InGaZnO4 in P2/m, vacancy–W complex (V_{Ga}–W_{In}), cation-ordered structure, In site coordinated by 6 O, average distance 2.19 Å, total magnetic moment 0 μB for q = 0 and 1 μB for q = -1, metastable configuration for q = 0 by DD-r2SCAN (remark: the same atoms are lower as another defect) => transition level above valence band (0/-1) 3.29 eV, transition level below conduction band (0/-1) 0.79 eV
4H-SiC in P63mc, vanadium-on-Si substitution paired with a P-on-C substitution, ground-state structure at each charge state q by HSE06 (remark: not checked against measurements) => transition level above valence band (+1/0) 1.54 eV, pressure coefficient of the transition level's height above the valence band (+1/0) 12 meV/GPa, pressure coefficient of the transition level's depth below the conduction band (+1/0) -9 meV/GPa
wurtzite BeO in P63mc, interstitial Fe by r2SCAN with HSE06 band edges (remark: a lower state may be missing; less sure for a partly filled d or f shell; an unsure finite-size correction; the carriers may be the host's own; a charge may not be stable; the host's gap may be too narrow; the guest may have taken a host atom's site) => transition level above valence band (+4/+3) 0.31 eV, transition level below conduction band (+4/+3) 9.25 eV
tetragonal BaTiO3 in P4mm, Au on Ti's site by HSE06 (remark: the perfect host is probably unstable at 0 K; spin-orbit coupling matters here, and is left out; less sure for a partly filled d or f shell; the host's gap is unsure) => transition level above valence band (+1/-1) 1.16 eV, transition level below conduction band (+1/-1) 2.19 eV, transition level above valence band (-1/-2) 2.06 eV, transition level below conduction band (-1/-2) 1.29 eV, transition level above valence band (-2/-3) 2.49 eV, transition level below conduction band (-2/-3) 0.85 eV
α-Al2O3 in R-3c, vacancy–La complex (V_{O}–La_{Al}), total spin moment of 0 μB in the 0 charge state and 1 μB in the -1 charge state by HSE06 => transition level above valence band (0/-1) 6.97 eV, transition level below conduction band (0/-1) 1.14 eV
c-BAs, Sr-on-B substitution by HSE06 (remark: not converged with the cell's size; not checked against measurements) => transition level above valence band (+1/0) 0.37 eV, transition level below conduction band (+1/0) 1.46 eV
cristobalite-like GeSe2 in I-42d, Au-on-Ge substitution by HSE06 (remark: spin-orbit coupling matters here, and is left out; less sure for a partly filled d or f shell; the host's gap may be too narrow) => transition level above valence band (+2/+1) 0.33 eV, transition level below conduction band (+2/+1) 2.11 eV, transition level above valence band (+1/-1) 0.59 eV, transition level below conduction band (+1/-1) 1.85 eV, transition level above valence band (-1/-2) 1.74 eV, transition level below conduction band (-1/-2) 0.70 eV
CH_S substitutional complex in monolayer 1T-ZrS2 without substrate by r2SCAN+rVV10 (remark: one charge is never the lowest in HSE06 (negative U); such values missed their lab check) => transition level above valence band (+1/0) 0.86 eV, transition level below conduction band (+1/0) 0.68 eV, transition level relative to the vacuum level (+1/0) -5.94 eV, transition level above valence band (0/-1) 0.28 eV, transition level below conduction band (0/-1) 1.26 eV, transition level relative to the vacuum level (0/-1) -6.52 eV
sphalerite-type CdTe, Pd at an interstitial site by DD-RSH-CAM (remark: a lower state may be missing; spin-orbit coupling matters here, and is left out; less sure for a partly filled d or f shell; this method missed its lab check) => transition level above valence band (+1/0) 0.42 eV, transition level below conduction band (+1/0) 1.54 eV
c-In2O3, F at an interstitial site by DD-RSH-CAM (remark: a lower state may be missing; the guest may have taken a host atom's site; the host's gap may be too wide; this method missed its lab check) => transition level above valence band (+1/-1) 2.31 eV, transition level below conduction band (+1/-1) 1.37 eV
interstitial Be in organosilicate glass (SiCOH) with a CH3/Si ratio of 2/3, mean over the most stable site of each cell by PBEsol on r2SCAN geometries (remark: not checked against measurements; the glass is a bond-switching model) => transition level above valence band (+2/0) 2.53 eV
alpha-quartz SiO2, Zr–N complex (Zr_{Si}–N_{O}), ground-state structure at each charge state q by DD-r2SCAN (remark: the pair may not be bound; not checked against measurements) => transition level above valence band (+1/0) 3.24 eV
ordered Mg0.125Zn0.875Se in F-43m, Sb-on-Zn substitution, ordered compound, not a random alloy, Wyckoff site 4b, 4 × Se at d_avg = 2.47 Å by G0W0 from r2SCAN + r2SCAN relaxation energies (remark: a charge may not be stable; the host's gap may be too narrow; not converged with the cell's size; not checked against measurements) => transition level above valence band (0/-1) 2.60 eV
Aurivillius-phase SrBi2Ta2O9 in Cmc21, W-on-Sr substitution by DD-RSH-CAM (remark: spin-orbit coupling matters here, and is left out; less sure for a partly filled d or f shell) => transition level above valence band (+4/+3) 2.73 eV, transition level below conduction band (+4/+3) 1.70 eV, transition level above valence band (+3/+2) 3.28 eV, transition level below conduction band (+3/+2) 1.15 eV, transition level above valence band (+2/+1) 3.88 eV, transition level below conduction band (+2/+1) 0.55 eV
ferroelectric orthorhombic HfO2, Mg-on-Hf substitution, total spin moment of 0 μB in the 0 charge state and 1 μB in the -1 charge state by DD-r2SCAN (remark: one charge is never the lowest (negative U)) => transition level above valence band (0/-1) 1.84 eV, transition level below conduction band (0/-1) 5.03 eV
rutile GeO2, Ni-on-Ge substitution, total spin moment of 1 μB in the -1 charge state and 2 μB in the -2 charge state by HISS (remark: this method missed its lab check) => transition level above valence band (-1/-2) 2.51 eV, transition level below conduction band (-1/-2) 2.53 eV
B-Nb2O5 in C2/c, Au at an interstitial site by G0W0 from r2SCAN + r2SCAN relaxation energies (remark: a lower state may be missing; spin-orbit coupling matters here, and is left out; less sure for a partly filled d or f shell; an unsure finite-size correction; the host's gap is unsure; not converged with the cell's size; not checked against measurements) => transition level above valence band (+5/+3) 1.21 eV
Si2CN4 in Aea2, Cr on Si's site by r2SCAN with HSE06 band edges (remark: less sure for a partly filled d or f shell; a charge may not be stable; the carriers may be the host's own; the host's gap may be too narrow; this method missed its lab check) => transition level above valence band (+2/+1) 0.14 eV, transition level below conduction band (+2/+1) 5.63 eV
2H-MoTe2, Gd-on-Mo substitution by r2SCAN+rVV10 with HSE06 band edges (remark: a charge may not be stable; this method missed its lab check; 4f levels left out) => transition level above valence band (-2/-3) 1.06 eV, transition level below conduction band (-2/-3) 0.13 eV
ZrSiO4 in I41/amd, vanadium-on-Zr substitution by r2SCAN with HSE06 band edges (remark: less sure for a partly filled d or f shell; the host's gap may be too narrow; this method missed its lab check) => transition level above valence band (+1/0) 1.80 eV, transition level below conduction band (+1/0) 4.65 eV, transition level above valence band (0/-1) 2.91 eV, transition level below conduction band (0/-1) 3.54 eV, transition level above valence band (-1/-2) 5.12 eV, transition level below conduction band (-1/-2) 1.33 eV
Ge4SeS3 in P-1, interstitial Li, an ordered alloy by HSE06 + a hydrogenic model with r2SCAN's band mass (remark: a lower state may be missing; this method missed its lab check) => transition level above valence band (+1/0) 1.61 eV, transition level below conduction band (+1/0) 0.03 eV
cubic Y2O3 in Ia-3, vacancy on the Y sublattice, 6-coordinate Y site, mean Y–O bond length 2.28 Å, spin-only moments 2 μB (charge +1) and 1 μB (charge 0) by DD-r2SCAN => transition level above valence band (+1/0) 1.71 eV, transition level below conduction band (+1/0) 5.11 eV
C in Fd-3m, Cl on C's site, net spin 3 μB at charge 0 and 2 μB at charge -1 by DD-r2SCAN (remark: the spin is unsure) => transition level above valence band (0/-1) 4.20 eV, transition level below conduction band (0/-1) 1.38 eV
zinc-blende ZnTe, Sn-on-Zn substitution, total spin moment of 1 μB in the +1 charge state and 0 μB in the 0 charge state by HISS (remark: this method missed its lab check) => transition level above valence band (+1/0) 1.23 eV, transition level below conduction band (+1/0) 1.40 eV